Calculated properties

| formula | symmetry | system | theory | remark | incompressibility [GPa] |
|---|---|---|---|---|---|
| MoCo3NiSi7 | Pmm2 | - | PET-OMat-S (machine-learned potential) | - | 163 |
| Be2Cd3SSe4 | I-4m2 | - | GGA-PBEsol | - | 63 |
| ordered Pt3In0.5Al0.5 | P4/mmm | - | PET-OMat-S (machine-learned potential) | - | 195 |
| ordered Hg0.125Cd0.875S0.75Se0.25 | P3m1 | - | Stillinger-Weber (force field) | - | 60 |
| Ta4Pt5 | I4/mmm | - | PET-OMat-S (machine-learned potential) | - | 229 |
| Ni5Si | P-62m | - | PET-OMat-S (machine-learned potential) | - | 210 |
| Ti2SiCrC4 | P3m1 | in the Ti2SiMoC4 lattice | GGA-PBEsol | - | 157 |
| IrNiCu3Al5 | P4mm | - | r²SCAN | - | 162 |
| V2C | P-3m1 | - | SevenNet-l3i5 (machine-learned potential) | - | 208 |
| tetragonal ZrOS | - | - | GGA-PBEsol | - | 183 |
| Ir7Ni2 | P-31m | - | GGA-PBEsol | - | 350 |
| TiMoNi2Al4 | Pmm2 | - | PET-OMat-S (machine-learned potential) | - | 142 |
| BiGa2FeO6 | R3 | - | GGA-PBEsol | not the ground state | 164 |
| Ti3GaC | Pm-3m | - | r²SCAN | - | 164 |
| ordered Cd0.25Zn0.75Se0.5Te0.5 | Pmm2 | - | Stillinger-Weber (force field) | - | 60 |
| Ba3GeO | Pm-3m | - | HSE | - | 41 |
| Sr2Au6In | Fm-3m | - | PET-MAD-S 1.6 (machine-learned potential) | - | 70 |
| Co4Pt5Cu | P4/mmm | - | r²SCAN | - | 229 |
| Mg2LuSbO6 | R3 | in the Mg2ScSbO6 lattice | GGA-PBEsol | - | 181 |
| IrRuZnGa | F-43m | - | GGA-PBEsol | - | 235 |
| Ti2MoNi | P4/mmm | in the Ti2MoPd lattice | EAM (force field) | - | 108 |
| V2Fe | I4/mmm | - | GGA-PBEsol | - | 231 |
| Sr2IrPt3In4 | P-4m2 | - | HSE | - | 91 |
| Hf3RuCo2 | P-3m1 | - | PET-OMat-S (machine-learned potential) | - | 161 |
| Sc8TiP6 | R-3 | under 1.5 GPa pressure | GGA-PBEsol | - | 79 |
| Ir3PdNi4 | Pmm2 | - | PET-OMat-S (machine-learned potential) | - | 230 |
| LaLuMn2Al6 | Fm-3m | - | DFT-LDA | - | 98 |
| Y2CoIn8 | P4/mmm | - | GGA-PBEsol | - | 71 |
| TiPdAu6 | C2/m | - | EAM (force field) | - | 157 |
| C9H6FNO3Se | P-1 | - | rVV10 | - | 15 |
| SrRh2SiGe | Cm | - | MACE-MPA-0 (machine-learned potential) | - | 77 |
| L12 VIr3 | - | under 2 GPa pressure | DFT-LDA | - | 382 |